First-principles data

| compound | space group | case | method | remark | net magnetization [μB/atom] | experimental value |
|---|---|---|---|---|---|---|
| WReTe4 | P-6m2 | at 0.5 GPa | optB86b-vdW | - | 0.08 | - |
| MoFe2Al | Fm-3m | - | DFT (PBEsol) | - | 0.20 | - |
| MnFe2Ni3 | P4/mmm | +1% biaxial strain in the (001) plane, other dimensions held | DFT-LDA | - | 1.13 | - |
| Ba2VRuO6 | P4/mmm | - | DFT (PBEsol) | doubtful | 0.14 | - |
| Cu2Cr3NbO8 | P63mc | - | DFT (r2SCAN) | - | 0.64 | - |
| CoPd | R-3m | - | PW91 | - | 1.06 | CoPd (Fm-3m): saturation moment per atom = 1.16 μB (extrapolated to 0 K and infinite field, magnetic induction) |
| Li4CuCoO4 | P2/m | ε_biax = -1% in the (001) plane | DFT (PBE) | - | 0.20 | - |
| CoO | P42/mmc | - | revPBE | - | 0.27 | - |
| Mn2ZrTiO6 | R3 | - | PBE0 | - | 0.00 | - |
| AlB2-type ErSi2 | - | - | DFT (r2SCAN) | - | 0.92 | - |
| PVS2Se2 | P3m1 | - | r2SCAN+rVV10 | - | 0.16 | - |
| KCuVN2 | P-4m2 | - | DFT (PBEsol) | - | 0.17 | - |
| Sr2HfMnO6 | P4/mmm | - | DFT (PBE) | not the ground state | 0.30 | - |
| MgFeO2 | R-3m | uniaxial strain ∥ [1-100]: +3% | optB86b-vdW | - | 1.00 | - |
| Sb2RuFeO6 | Pmm2 | - | DFT (PBEsol) | doubtful | 0.33 | - |
| Zr2OsCo3 | R-3m | - | DFT (PBE) | - | 0.18 | - |
| monoclinic KCrF3 | - | ε_biax = -0.8% in the (001) plane | DFT (PBE) | - | 0.80 | - |
| Pb2PtMoCl12 | C2/m | - | DFT (PBE) | - | 0.12 | - |
| SrMn2As2 | P-3m1 | - | hybrid DFT (HSE06) | not the ground state | 1.77 | - |
| FeCo2NiB2 | Cm | - | DFT-LDA | - | 0.54 | - |
| K2NiSn2O6 | C2221 | - | DFT (r2SCAN) | - | 0.18 | - |
| Fe3CoPt2 | P3m1 | - | BLYP | - | 1.72 | - |
| RhNiCu | P3m1 | at the lattice parameters of CoNiCu | DFT (PBEsol) | - | 0.29 | - |
| MoReTe4 | P-6m2 | - | PBE+D3(BJ) | - | 0.09 | - |
| Mn2AlGa2 | Cmmm | - | DFT-LDA | - | 0.96 | - |
| Fe4Pt3Pd | Cmmm | ε_biax = -0.5% in the (010) plane | DFT (PBE) | - | 1.64 | - |
| L10 NiFe | P4/mmm | - | DFT (PBE) | - | 1.58 | Fe0.5Ni0.5 (alloy, Fm-3m): saturation moment per atom = 1.56 μB (single crystal, 300 K, disordered, volume magnetization) |
| TiVHg | I4mm | at the lattice parameters of ScVHg | DFT (PBE) | - | 0.21 | - |
| VMoO5 | P4/n | +1.2% biaxial strain in the (001) plane | hybrid DFT (HSE06) | - | 0.14 | - |
| Hf4Ni3Sb2As6 | P-4m2 | - | DFT (PBE) | - | 0.00 | - |
| CrTaTe4 | P2/m | uniaxial strain ∥ [010]: -2% | DFT-LDA | - | 0.42 | - |
| MnFePt4Al2 | R-3m | - | DFT (PBEsol) | - | 0.92 | - |